Computed values

SrAl2O4 [P21/m]; PBE0; total magnetic moment per atom 0.00 μ_B/atom
InSnSbTe [R3m]; r2SCAN+rVV10; total magnetic moment per atom 0.00 μ_B/atom